Simulation summary

HSE06 ΔSCF on r2SCAN geometries gives an O atom (neighbours Zn at 2.01 Å (which has 4 O), Zn at 2.10 Å (4 O), In at 2.13 Å (4 O), In at 2.28 Å (6 O); 2.85 Å from the defect) at an O vacancy (charge 0; the missing O was bonded to 1 In, 1 Ga and 2 Zn; nearest metals Ga at 1.6 Å, Zn at 1.8 Å, In at 2.2 Å, Zn at 2.6 Å and Ga at 3.5 Å) in InGaZnO4 (amorphous, low density, 5.53 g/cm³) (remark: not checked against measurements; a learned potential made the glass) a core-level O 1s binding-energy shift (relative to its element's mean in the defect-free film) of 0.15 eV.
HSE06 ΔSCF on r2SCAN+rVV10 geometries predicts that an O atom (in C9H17HfN2O3; bonded to O and C; accepting an H bond from O) of the adsorbed product of the step O-Hf(C5H5)(NMe2)2* + O3 → O-Hf(C5H5)(NMe2)(NMeCH2-OOOH)* (earlier: HfCp(NMe2)3 binds at O-H and loses NMe2 as HNMe2) on low-cristobalite SiO2 (101) facet terminated by single silanols at 4.9/nm² (adsorbate coverage of 0.61 per nm²) (remark: not checked against measurements; the product may have lower forms; less sure, as electrons probably drifted into a level that the hole pulls down) has a core-level O 1s binding-energy shift (relative to O bonded to O in gaseous O3) of -2.44 eV.